1. Sr5TaSbN4 (P4/nmm): r²SCAN+rVV10 mean atomic volume 23.1 Å^3/atom
2. orthorhombic In4AlN5 (C2221, orthorhombic): r2SCAN enthalpy of formation -0.36 eV per atom
3. (100)-oriented zircon-type YVO4 surface: r²SCAN+rVV10 IP 7.58 eV
4. (001)-oriented tetragonal TiTaV2O9I surface (P4/n, tetragonal), slab: large: the study of adsorption in HSE06+D4 (starting from r²SCAN+rVV10's structures) energy change on hydrogen adsorption using the HSE06 hybrid functional with Grimme's D4 dispersion -0.57 eV
5. YbGeF6 (R-3), (01-15) surface: r2SCAN WF 5.29 eV
6. monoclinic Os4ZnAl6Ge (P2, monoclinic): r2SCAN mean atomic volume 13.8 Å^3/atom
7. monoclinic Li4Cr2Si3O10 (C2/c, monoclinic), neutral O vacancy: r²SCAN+U change in total cell magnetization due to one vacancy 0.00 μ_B
8. hexagonal YCo3Ni2 (P6/mmm, hexagonal), elements: metals: r2SCAN lowest E_f (antisite pair) 0.07 eV
9. cubic FeVO4 (P-43m, cubic): r2SCAN computed lowest direct bandgap 2.07 eV; vs experimental value: FeVO4 (P-1): optical gap = 2.1 eV
10. trigonal Ca2Mg3CdP4 (P-3m1, trigonal): r2SCAN mean atomic volume 21.7 Å^3/atom
11. NiSn4Te2 (P-3m1): r2SCAN mean atomic volume 27.4 Å^3/atom
12. (10-10)-oriented trigonal LuCuZn2O4 surface (P-3m1, trigonal): r2SCAN surface energy 1.02 J/m2
13. monoclinic NiGeP (P21/c, monoclinic): r2SCAN total magnetic moment per atom 0.00 μB per atom
14. orthorhombic Ti2TaMo3Ru (Pnma, orthorhombic), compare: mixture: RPBE RPBE equilibrium volume 16.09 Å^3/atom, E_form (GGA-RPBE) -0.303 eV per atom
15. hexagonal Mo17ReS36 (P-6m2, hexagonal): HSE06+D3 total magnetic moment per atom 0.00 μB per atom
16. rhombohedral KAcS2 (R-3m, rhombohedral): r2SCAN modulus of rigidity (G) 22 GPa, Young's modulus 56 GPa